With HSE06, we obtain for the Mn<sub>5</sub>Ge(100) surface (space group Cmmm) (5.6 Å film) a near-Fermi-level density of states (DOS, window half-width ≈ 0.2 eV) of 0.320 states/eV per atom, a spin polarization near the Fermi level of -17.22 % and a maximum local spin moment of 4.123 Bohr magnetons.
Calculations on the (100) surface of TaNi5 (space group C2/m) (11.4 Å film) with optB88-vdW yield a near-Fermi-level density of states (DOS, window half-width ≈ 0.2 eV) of 0.964 states/eV per atom.
Calculations on the Ga<sub>3</sub>VNb<sub>4</sub>(101) surface (space group I4/mcm) (4.4 Å film) with HSE06 yield a near-Fermi-level density of states (DOS, window half-width ≈ 0.2 eV) of 0.497 states/eV per atom.
With SOGGA, we obtain for the AlZr<sub>4</sub>C<sub>2</sub>Sb(11-20) surface (space group P-6m2) (8.3 Å film) a near-Fermi-level density of states (DOS, window half-width ≈ 0.2 eV) of 0.520 states/eV per atom.
Calculations on U2Co2Sn (space group P4/mbm) with r²SCAN (remark: doubtful) yield a near-Fermi-level density of states (DOS, window half-width ≈ 0.2 eV) of 1.222 states/eV per atom, a spin polarization near the Fermi level of 44.18 % and a maximum local spin moment of 1.756 Bohr magnetons.
Calculations on the Al<sub>3</sub>Y<sub>2</sub>Si<sub>2</sub>(001) surface (space group C2/m) (19.3 Å film) with r²SCAN yield a near-Fermi-level density of states (DOS, window half-width ≈ 0.2 eV) of 0.391 states/eV per atom.
Calculations on the AuPtCa<sub>2</sub>(010) surface (space group Amm2) (7.8 Å film) with MVS yield a near-Fermi-level density of states (DOS, window half-width ≈ 0.2 eV) of 0.374 states/eV per atom.
Calculations on the Sn<sub>4</sub>AuNi<sub>2</sub>(11-20) surface (space group R-3m) (8.4 Å film) with r2SCAN+rVV10 yield a near-Fermi-level density of states (DOS, window half-width ≈ 0.2 eV) of 0.582 states/eV per atom.
With rMS-RPBEl, we obtain for the Ti<sub>5</sub>As<sub>2</sub>S(100) surface (space group Pbam) (10.2 Å film) a near-Fermi-level density of states (DOS, window half-width ≈ 0.2 eV) of 0.891 states/eV per atom.
With HSE06, we obtain for the GaPd<sub>2</sub>Sr<sub>2</sub>(100) surface (space group Fdd2) (7.6 Å film) a near-Fermi-level density of states (DOS, window half-width ≈ 0.2 eV) of 0.615 states/eV per atom.
Calculations on Al<sub>3</sub>IrRu<sub>2</sub>Sc<sub>3</sub> (space group P-62m) with r2SCAN+SOC yield a near-Fermi-level density of states (DOS, window half-width ≈ 0.2 eV) of 0.645 states/eV per atom.
Calculations on InHf<sub>4</sub>MgN<sub>2</sub> (space group P-6m2) with r2SCAN+SOC yield a near-Fermi-level density of states (DOS, window half-width ≈ 0.2 eV) of 0.398 states/eV per atom.
Calculations on the ordered FeGe<sub>0.5</sub>Si<sub>0.5</sub>(110) surface (space group P4/mmm) (3.9 Å film) with PBEsol yield a near-Fermi-level density of states (DOS, window half-width ≈ 0.2 eV) of 1.142 states/eV per atom, a spin polarization near the Fermi level of -53.77 % and a maximum local spin moment of 1.499 Bohr magnetons.
With vdW-DF-cx, we obtain for the (110) surface of ScZr4Cu (space group P4/mmm) (8.9 Å film) a near-Fermi-level density of states (DOS, window half-width ≈ 0.2 eV) of 1.421 states/eV per atom.
Calculations on the ZnIr<sub>3</sub>Ru<sub>2</sub>(110) surface (space group P4/mmm) (11.5 Å film) with vdW-DF3-opt1 yield a near-Fermi-level density of states (DOS, window half-width ≈ 0.2 eV) of 1.000 states/eV per atom.
Calculations on the RuWNbTa(110) surface (space group F-43m) (9.0 Å film) with r2SCAN+SOC yield a near-Fermi-level density of states (DOS, window half-width ≈ 0.2 eV) of 0.725 states/eV per atom.